1. Ti2NbCN2 in I4mm, (100) surface, 6.1 Å film: r²SCAN+D3(BJ)-ATM surface formation energy 3.33 J/m2
2. CuGeF6 in P-1, Vac_Cu^{0} defect, 32-atom cell, μi = μi(pure element): r2SCAN (remark: doubtful) E_f 5.42 eV
3. Al4CuCo3 in P4/mmm, Vac_Co^{0} defect (site 2 of 2), supercell of 32 atoms: r2SCAN density of electronic states g(E) within roughly 0.4 eV on either side of the Fermi level 0.388 states/eV per atom
4. Sc5NiAg4 in P4/mmm, (110) surface, 4.6 Å film: PBEsol surface formation energy 1.23 J/m2
5. (010) Cu2Y2O5 surface in C2/m, d_slab = 7.8 Å: r2SCAN (remark: doubtful: the gap is so narrow that the bands may be crossed or inverted) calculated band-gap energy 0.12 eV
6. Ca3Cu4 in R-3, Fe substituting for Cu (site 1 of 3), 1 in 16: HSEsol density of electronic states g(E) within roughly 0.4 eV on either side of the Fermi level 0.355 states/eV per atom, spin polarisation near the Fermi level 0.58 %, total spin magnetic moment of the cell 2.009 μB, maximum atom-resolved spin moment 2.938 μB
7. TiGeO4 in I-4m2, (100) surface, 9.3 Å film: r²SCAN+SOC calculated band-gap energy 2.90 eV
8. Fe2CaSiP in I4mm, Si_Fe^{0} defect, supercell of 25 atoms: PBEsol density of electronic states g(E) within roughly 0.4 eV on either side of the Fermi level 0.736 states/eV per atom